La3Pt8Cu [R3m] was studied in r2SCAN, where its ε1 at 633 nm equals 3.7 and its Im(ε) at 633 nm equals 21.
Within r2SCAN, PdBe4Al [F-43m] is found to have an average QTAIM charge of Pd of -2.56 e, an average QTAIM charge of Be of 1.29 e and an average QTAIM charge of Al of 1.52 e.
C11H10F2O2 [P-1] was studied in r2SCAN+rVV10, where its distance between the nearest hydrogen and oxygen atoms equals 1.02 Å, its distance between the nearest carbon and hydrogen atoms equals 1.08 Å, its distance between the nearest carbon and oxygen atoms equals 1.24 Å, its distance between the nearest carbon and fluorine atoms equals 1.34 Å and its smallest carbon–carbon separation d_min equals 1.35 Å.
Within r2SCAN, the 57Fe Mössbauer resonance in CaMg2FeH8 [P-3m1] is found to have an isomeric shift of Fe referred to alpha iron of -0.08 mm/s, a Mössbauer quadrupole splitting of iron of 0.16 mm/s, a zz component of the Fe electric-field-gradient tensor in its principal axis system of 0.96 ×10²¹ V/m² and an asymmetry parameter of the electric field gradient at Fe of 0.00.
Within r2SCAN, HoMnGe [Pnma] is found to have a formation enthalpy of -0.71 eV/atom.
RbNpI2Br6 [P-1] was studied in r2SCAN+rVV10 shifted to the HSE06 gap, where its principal refractive index at 589 nm (axis inclined 32° to c) equals 1.86, its refractive index at 589 nm for light polarized at 54° to b equals 2.26 and its index of refraction at 37° to the a-axis for a wavelength of 589 nm equals 3.22.
Within r2SCAN shifted to the HSE06 gap, LiCdInF6 [P42nm] is found to have a n(E ⊥ c) at 589 nm of 1.48 and a nc(589 nm) of 1.51.
Within r2SCAN, LaPdAg [P-62m] is found to have an absorptive part ε2 of the interband dielectric function averaged from 800 to 2500 nm of 36.
Mg2ZnSnF8 [Cmmm] was studied in r2SCAN shifted to the HSE06 gap, where its photon energy hν at the 1 per micron onset of direct absorption equals 5.06 eV, its calculated absorption onset relative to the band gap equals 0.26 eV, its photon energy hν at the 10 per micron onset of direct absorption equals 5.19 eV, its direct contribution to the absorption coefficient at 589 nm equals 0.00 per μm and its ideal solar cell efficiency for a 0.5 μm thick absorber with direct absorption only equals 0.0 %.
C6H4BClF3NO2 [C2/c] was studied in r2SCAN+rVV10, where its mean Bader basin volume V_Bader of F equals 14.4 Å3.
Ca2Sn3Bi3 [P-62m] was studied in r2SCAN+rVV10, where its smallest tin–tin separation d_min equals 3.03 Å, its distance between the nearest tin and bismuth atoms equals 3.25 Å and its distance between the nearest calcium and tin atoms equals 3.27 Å.
Within r2SCAN, CsLiY2O4 [Cmcm] is found to have a hole effective mass along [001] of 2.9 m₀, an effective mass of holes in the a direction of 6.0 m₀ and a hole effective mass along [010] of 32 m₀.